## amorphous Si67B17Zn16 oxide
r²SCAN results
remark: a learned potential made the glass
static dielectric constant: 4.56

## amorphous 44.9La2O3–55.1HfO2 (mol%)
r2SCAN+rVV10 results
remark: a learned potential made the glass
density: 7.289 g/cm³
Young's modulus: 95.4 GPa
mean coordination of the cations: 6.44
mean bond length: 2.339 Å
formation energy: -3.74 eV/atom

## amorphous Sn78In14Zn8 oxide
r²SCAN results
remark: a learned potential made the glass
static dielectric constant: 14.7

## amorphous 67.5HfO2–19.2Al2O3–13.2Ta2O5 (mol%)
r²SCAN results
remark: a learned potential made the glass
static dielectric constant: 14.2